Computed values

crystal, symmetry, theory, reflectance (450 nm) [%], reflectance (550 nm) [%], reflectance (633 nm) [%], reflectance (650 nm) [%]
MgPd3Sn3, R-3, r2SCAN, 60, 54, 52, 52
orthorhombic Zr₃AuP, "Cmcm, orthorhombic", r2SCAN, 42, 50, 58, 59